Simulation summary

1. amorphous indium-gallium oxide (1:5 In:Ga), In atom (bonded to 5 O; 3.48 Å from the defect) at an O vacancy (charge +2; the missing O was bonded to 3 Ga; nearest metals Ga at 2.2 Å, Ga at 2.6 Å, Ga at 2.9 Å, Ga at 3.1 Å and Ga at 3.1 Å): HSE06 on r2SCAN geometries (remark: such values missed their lab check, which had only other elements; a learned potential made the glass) quadrupole coupling C_Q of ¹¹⁵In 113 MHz
2. amorphous indium-gallium oxide (3:1 In:Ga), In atom (neighbours O at 2.08, 2.13, 2.14 and 2.16 Å; H at 1.85 Å; nearest metal In at 3.26 Å; 1.85 Å from the defect) at an O vacancy holding one H (charge +1; as H on metal; the missing O was bonded to 4 In; nearest metals In at 1.9 Å, In at 2.3 Å, In at 2.6 Å, In at 2.8 Å and In at 3.3 Å): HSE06 on r2SCAN geometries (remark: such values missed their lab check, which had only other elements; a learned potential made the glass) quadrupole coupling C_Q of ¹¹⁵In 214 MHz, field-gradient asymmetry η 0.61
3. amorphous In-Ga-Zn-O (In:Ga:Zn = 2:1:2), In atom (bonded to 6 O; 3.58 Å from the defect) at interstitial H (charge -1; as a hydroxyl; nearest metals In at 2.6 Å, In at 2.6 Å, Zn at 2.8 Å, In at 2.9 Å and Zn at 3.1 Å): LAK on r2SCAN geometries (remark: such values missed their lab check, which had only other elements; a learned potential made the glass; it may ionize in a larger cell; metals trap two of the electrons, and in HSE06 such forms are almost never as stable as charge +1) quadrupole coupling C_Q of ¹¹⁵In 129 MHz
4. amorphous indium-zinc oxide (1:3 In:Zn), In atom (bonded to 5 O; 2.20 Å from the defect) at an O vacancy (charge +2; the missing O was bonded to 1 In and 2 Zn; nearest metals Zn at 2.2 Å, In at 2.2 Å, Zn at 2.2 Å, Zn at 2.5 Å and Zn at 2.8 Å): r2SCAN (remark: such values missed their lab check, which had only other elements; a learned potential made the glass) quadrupole coupling C_Q of ¹¹⁵In -220 MHz, field-gradient asymmetry η 0.42
5. amorphous In-Ga-Zn oxide (In:Ga:Zn = 10:1:1), In atom (bonded to 6 O; 3.48 Å from the defect) at an O vacancy holding one H (charge +1; as H on metal; the missing O was bonded to 2 Ga and 1 Zn; nearest metals Ga at 1.8 Å, Zn at 1.9 Å, Ga at 2.8 Å, Ga at 3.2 Å and In at 3.5 Å): r2SCAN (remark: such values missed their lab check, which had only other elements; a learned potential made the glass) quadrupole coupling C_Q of ¹¹⁵In -277 MHz, field-gradient asymmetry η 0.60
6. amorphous In-Ga-Zn-O (In:Ga:Zn = 5:1:6), In atom (bonded to 5 O; 3.90 Å from the defect) at an O vacancy holding two H (charge 0; as one H on metal and a hydroxyl; the missing O was bonded to 2 In and 1 Ga; nearest metals Ga at 1.9 Å, In at 2.3 Å, In at 2.5 Å, Zn at 3.2 Å and Zn at 3.8 Å): r2SCAN (remark: such values missed their lab check, which had only other elements; a learned potential made the glass; it may ionize in a larger cell; the sign means little, as η is near 1) quadrupole coupling C_Q of ¹¹⁵In -400 MHz, field-gradient asymmetry η 0.99
7. amorphous In-Ga-Zn-O (In:Ga:Zn = 2:3:1), In atom (bonded to 5 O; 2.75 Å from the defect) at interstitial H (charge -1; as a hydroxyl; nearest metals Ga at 2.3 Å, Ga at 2.4 Å, In at 2.7 Å, In at 2.8 Å and In at 3.0 Å): HSE06 on r2SCAN geometries (remark: such values missed their lab check, which had only other elements; a learned potential made the glass; metals trap two of the electrons, and in HSE06 such forms are almost never as stable as charge +1; includes a lasting rearrangement of the glass) quadrupole coupling C_Q of ¹¹⁵In -373 MHz
8. amorphous In-Ga oxide (In:Ga = 1:1), In atom (bonded to 6 O at 2.07 to 2.38 Å), defect-free, quenched sample 7: r2SCAN (remark: such values missed their lab check, which had only other elements; a learned potential made the glass) quadrupole coupling C_Q of ¹¹⁵In -158 MHz, field-gradient asymmetry η 0.27
9. amorphous In-Ga-Zn-O (In:Ga:Zn = 1:4:1), In atom (bonded to 5 O; 3.08 Å from the defect) at interstitial H (charge -1; as H on metal; nearest metals Zn at 1.8 Å, In at 1.9 Å, Ga at 2.9 Å, Zn at 2.9 Å and In at 3.1 Å): HSE06 on r2SCAN geometries (remark: such values missed their lab check, which had only other elements; a learned potential made the glass; usually not the lowest form at this charge) quadrupole coupling C_Q of ¹¹⁵In 327 MHz
10. amorphous indium-gallium oxide (2:1 In:Ga), In atom (bonded to 6 O at 2.11 to 2.46 Å), defect-free quenched configuration #4: r2SCAN (remark: such values missed their lab check, which had only other elements; a learned potential made the glass) quadrupole coupling C_Q of ¹¹⁵In 258 MHz, field-gradient asymmetry η 0.27
11. amorphous indium-zinc oxide (2:1 In:Zn), In atom (bonded to 6 O at 2.10 to 2.30 Å) (the lower in coupling of 2 such), defect-free quenched configuration #3: r2SCAN (remark: such values missed their lab check, which had only other elements; a learned potential made the glass) quadrupole coupling C_Q of ¹¹⁵In 136 MHz, field-gradient asymmetry η 0.89
12. amorphous indium-zinc oxide (1:1 In:Zn), In atom (bonded to 5 O; 3.83 Å from the defect) at an O vacancy holding one H (charge +1; as H on metal; the missing O was bonded to 1 In and 2 Zn; nearest metals Zn at 1.8 Å, Zn at 1.9 Å, In at 2.4 Å, In at 3.4 Å and Zn at 3.5 Å): r2SCAN (remark: such values missed their lab check, which had only other elements; a learned potential made the glass) quadrupole coupling C_Q of ¹¹⁵In 175 MHz, field-gradient asymmetry η 0.87